Calculated properties

DFT (r2SCAN) run on orthorhombic FeNiPd (Imm2, #44) finished: density = 9.66 g/cm³, energy above competing phases = 47 meV/atom, cohesive energy = 4.57 eV/atom, states at Fermi level = 0.45 per eV per atom
HSEsol run on RbAg3Se2 (P-3m1) finished: net moment = 0.0 μB/atom
r2SCAN+rVV10 run on V(OH)Cl·2H2O (Cm) finished: net moment = 0.0 μB/atom
DFT (r2SCAN) run on orthorhombic KCdF3 (Pnma) finished: density = 4.28 g/cm³, energy above competing phases = -30 meV/atom, cohesive energy = 3.62 eV/atom
DFT (r2SCAN) run on cubic LaCuS₂ (Pa3̄, #205) finished: energy of formation = -1.6 eV/atom
r2SCAN+rVV10 run on Na4O(OH)2 (Pbam) finished: net moment = 0.0 μB/atom
DFT-PBE run on hexagonal NbNi₃B₄ (P6₃/m, #176) finished: net moment = 0.0 μB/atom
DFT (r2SCAN) run on orthorhombic YPtIn₂ (Cmcm, #63) finished: computed band gap = 0.0 eV
r2SCAN+rVV10 run on cubic GdMg₂ (Fd3̄m, #227) finished: shear modulus = 23 GPa, Young's modulus = 59 GPa
DFT (r2SCAN) run on tetragonal NiPd₆Tl (P4/mmm, #123) finished: computed band gap = 0.0 eV
DFT (r2SCAN) run on tetragonal GdRh₆SnB₂ (P4/mmm, #123) finished: volume = 14 Å³/atom
r2SCAN+U run on monoclinic Li₃CrCl₆ (C2/m, #12) finished: energy of formation = -1.8 eV/atom